[DFT-r2SCAN] thallium palladium telluride TlPd2Te3 in P-3m1, #164: density-of-states ratio g(E_F)/⟨g(E)⟩ (average taken on the emptier side) = 0.13, average density of states on the emptier side = 0.47 per eV per atom
[DFT-r2SCAN] rock-salt scandium antimonide: density-of-states ratio g(E_F)/⟨g(E)⟩ (average taken on the emptier side) = 0.40, average density of states on the emptier side = 0.36 per eV per atom
[DFT-r2SCAN] W-Ru-Ga compound WRu3Ga2 in C2/m, #12: density-of-states ratio g(E_F)/⟨g(E)⟩ (average taken on the emptier side) = 0.12, average density of states on the emptier side = 0.53 per eV per atom
[DFT-r2SCAN] L12 TaRh3: density-of-states ratio g(E_F)/⟨g(E)⟩ (average taken on the emptier side) = 1.14, average density of states on the emptier side = 0.41 per eV per atom
[DFT-PBEsol] Ta2MoOs in Fm-3m: density-of-states ratio g(E_F)/⟨g(E)⟩ (average taken on the emptier side) = 0.45, average density of states on the emptier side = 0.61 per eV per atom
[DFT-r2SCAN] Mo-Re-Os-Al compound MoReOsAl in F-43m, #216: density-of-states ratio g(E_F)/⟨g(E)⟩ (average taken on the emptier side) = 0.64, average density of states on the emptier side = 0.57 per eV per atom
[DFT-r2SCAN] Li-Sc-Pd-Sn compound Li3Sc3Pd2Sn3 in P3m1, #156: density-of-states ratio g(E_F)/⟨g(E)⟩ (average taken on the emptier side) = 0.24, average density of states on the emptier side = 0.38 per eV per atom
[DFT-r2SCAN] La6Pd7Bi6 in C222: density-of-states ratio g(E_F)/⟨g(E)⟩ (average taken on the emptier side) = 0.15, average density of states on the emptier side = 0.41 per eV per atom
[DFT-r2SCAN] strontium copper arsenide Sr3Cu4As4 in Immm, #71: density-of-states ratio g(E_F)/⟨g(E)⟩ (average taken on the emptier side) = 0.82, average density of states on the emptier side = 0.17 per eV per atom
[DFT-r2SCAN] Ti-Re-Rh compound Ti2ReRh in Pm-3m, #221: density-of-states ratio g(E_F)/⟨g(E)⟩ (average taken on the emptier side) = 0.31, average density of states on the emptier side = 0.67 per eV per atom
[DFT-r2SCAN] cesium tantalum telluride Cs3Ta2Te6 in Amm2, #38: density-of-states ratio g(E_F)/⟨g(E)⟩ (average taken on the emptier side) = 0.30, average density of states on the emptier side = 0.47 per eV per atom
[DFT-r2SCAN] tantalum tetratelluride (TaTe4) in P4/mcc, #124: density-of-states ratio g(E_F)/⟨g(E)⟩ (average taken on the emptier side) = 0.77, average density of states on the emptier side = 0.36 per eV per atom